Crystal  Symmetry  Case  Method  Remark  Surface formation energy with respect to the bulk and H2 molecules [J m⁻²]
Ge (110)  Ia-3, cubic  7.4 Å film, hydrogen-capped  BLYP  doubtful: it includes the strain energy of another functional's geometry  0.319
ordered Si0.5Ge0.25Sn0.25 (11-20)  P3m1, trigonal  8.2 Å film, hydrogen-capped  LDA  doubtful: it includes the strain energy of another functional's geometry  0.162
wurtzite SiC (10-10)  -  10.7 Å film, hydrogen-capped  PBE  doubtful: it includes the strain energy of another functional's geometry  -0.069
Sn2SiGe3 (010)  Cm, monoclinic  8.4 Å film, hydrogen-capped  PBE+D3(BJ)  doubtful: it includes the strain energy of another functional's geometry  0.506
GeSi2 (11-20)  P3m1, trigonal  3.9 Å film, hydrogen-capped  PBE  -  0.179
ordered Sn0.2Ge0.8 (100)  C2/m, monoclinic  12.1 Å film, hydrogen-capped  MACE-MPA-0 (machine-learned potential)  -  0.386
Sn2GeSi  P3m1  (11-20) surface, 6.3 Å film, hydrogen-capped  PET-OMAD-S (machine-learned potential)  -  0.194
SiGe  Pmna  (100) surface, 4.0 Å film, hydrogen-capped  PBE  -  0.218
SnSi2Ge3  Imm2  (010) surface, 6.1 Å film, hydrogen-capped  PBE  -  0.234
Si (110)  Ia-3, cubic  4.7 Å film, hydrogen-capped  MACE-MPA-0 (machine-learned potential)  -  -0.063
C (111)  Fd-3m, cubic  8.2 Å film, hydrogen-capped  r2SCAN  -  -0.948
SnSi2 (010)  Imm2, orthorhombic  12.3 Å film, hydrogen-capped  PBEsol  -  0.322
SnGe3  R3m  (11-20) surface, 4.2 Å film, hydrogen-capped  PBEsol  -  0.350
ordered Si0.5Sn0.5 (001)  Pmma, orthorhombic  6.1 Å film, hydrogen-capped  PBE  -  0.826
lonsdaleite-type Sn (0001)  -  7.7 Å film, hydrogen-capped  LDA  doubtful: it includes the strain energy of another functional's geometry  0.325
SnSi5 (11-20)  P3m1, trigonal  8.0 Å film, hydrogen-capped  PET-OMAD-S (machine-learned potential)  -  0.096
Si3GeSn2  P3m1  (11-20) surface, 4.1 Å film, hydrogen-capped  PBE+D3  doubtful: it includes the strain energy of another functional's geometry  0.298
ordered Si0.75Ge0.25 (010)  Imm2, orthorhombic  12.9 Å film, hydrogen-capped  LDA  doubtful: it includes the strain energy of another functional's geometry  0.097
ordered Sn0.25Si0.75 (10-10)  P-3m1, trigonal  10.5 Å film, hydrogen-capped  PBE  -  0.080
SnSiGe2  I-42d  (110) surface, 8.3 Å film, hydrogen-capped  PBE  -  0.338
ordered Sn0.5Ge0.5 (110)  F-43m, cubic  10.8 Å film, hydrogen-capped  PBEsol  -  0.437
ordered Ge0.8Si0.2 (100)  C2/m, monoclinic  5.8 Å film, hydrogen-capped  PET-OMat-S (machine-learned potential)  -  0.292
ordered Si0.25Ge0.75 (11-20)  P3m1, trigonal  4.0 Å film, hydrogen-capped  PBE  -  0.272